Simulation summary

HSE06 ΔSCF on r2SCAN+rVV10 geometries run on H-terminated Ge(100)-(2×1) (one H per dimer atom), surface Ge atom (bonded to 3 Ge, and to Hf of the adsorbate; 0.2 Å above the adsorbate-free surface's top heavy atom) beside the adsorbed product of the step Ge-H* + Hf(NMe2)4 → Ge-Hf(NMe2)3* + HNMe2, θ = 0.78 nm⁻² (remark: its lab check passed, but had no case like this; a 3p hole stands in for the 3d one; the product may have lower forms) finished: Ge 3d5/2 binding energy (referenced to the vacuum level of the adsorbate-free surface, calibrated to one measured line) = 33.37 eV, XPS chemical shift of Ge 3d5/2 from the substrate component = -0.34 eV